DFT results

We ran DFT (PBE) on orthorhombic HfTi$_{2}$Ta$_{3}$N$_{6}$ in Pmm2, no. 25 (+1.5% strain along [001], no Poisson relaxation) and found that its average DOS within approximately ±0.4 eV of the Fermi level is 0.426 states/eV per atom, its E$_{strain}$ is 3.484 meV atom⁻¹ and its axial stress under uniaxial loading (tensile positive) is 6.660 GPa.

We ran r²SCAN+rVV10 on Hf2S3Se in P3m1 (+3% biaxial strain in the (0001) plane, other dimensions held) and found that its theoretical lowest direct bandgap is 1.785 eV.

We ran SevenNet-l3i5 (machine-learned potential) on Nb2Se5 in I4/mmm (remark: without LO-TO splitting) and found that its highest optical phonon frequency at Γ is 273 cm^-1.

When tetragonal ordered PbZr$_{0.5}$Ti$_{0.5}$O$_{3}$ in P4/mmm, no. 123 is calculated with HSEsol, the theoretical energy gap is 2.9 eV.